Simulation summary

## amorphous ZrF4, ligand transfer F* + SiCl2(CH3)2 → Cl* + SiFCl(CH3)2, which hands Cl to a top Zr atom (originally bonded to 6 F), A = 1.39 nm² per surface cell
ωB97M-V//r2SCAN+rVV10 results
remark: not checked against measurements; one site of one small amorphous model
E_ads before reaction (negative = bound): -0.60 eV
E_rxn, isolated reactants to isolated products: -0.18 eV
ΔE from separated reactants to adsorbed products, prior to desorption: -0.89 eV
energy to desorb the gaseous product: 0.71 eV